Calculated properties

reaction Ru(cyclo[C(C(CH3)2)CHCHC(CH3)CHCH])* → Ru* + cyclo[C(C(CH3)2)CHCHC(CH3)CHCH]* on Ru(10-11) by harmonic transition-state theory on r²SCAN+rVV10//rev-vdW-DF2 (remark: the same calculation in rev-vdW-DF2 missed its lab check on barriers) => log10(kf/s⁻¹) at 200 °C -1.5, log10(kf/s⁻¹) at 300 °C 0.9, log10(kf/s⁻¹) at 400 °C 2.6, log10(k_rev/s⁻¹) at 300 °C, per site at unit coverages 0.1